First-principles data

HISS gives In on Si's site near the interface of SiO2 on Si(001) (model 3) (Si side of interface 1, d = 3.4 Å) (remark: one site in one model; the same calculation in HSE06 missed its lab check) an energy of the 0/-1 charge transition level above the valence-band maximum of silicon of 0.19 eV.

DFT (r2SCAN) gives a regular Si-Si bond with added H and Cl near the interface of Si4O5N2 on Si(001) (Si side of interface 1, d = 1.0 Å) (remark: one site in one model; one charge is only metastable; the defect moves or rebonds away from this site; its rebonding leaves an atom further out short of a bond; the same calculation in HSE06 missed its lab check) an energy of the 0/-1 charge transition level above the valence-band maximum of silicon of 1.74 eV.

HISS predicts that H interstitial near the HfSiO<sub>4</sub>–Si(001) interface (0.1 Å into the amorphous HfSiO4 from interface 2, the lower (001) face of Si against HfSiO4, bonded to 2 Si at charge +1, bonded to 1 Si at charge -1) (remark: one site in one model; a metastable level in HSE06; the same calculation in HSE06 missed its lab check) has an energy of the +1/0 charge transition level above the valence-band maximum of silicon of 0.93 eV and an energy of the 0/-1 charge transition level above the valence-band maximum of silicon of 1.06 eV.